DFT results

We ran LDA on the (110) surface of H<sub>6</sub>K<sub>3</sub>Re (#225) (9.0 Å film) and found that its magnetic moment is 0.1 μB/atom. When CuMgNiSc (#216) is calculated with r2SCAN+rVV10, the computed VBM–CBM gap is 0.0 eV.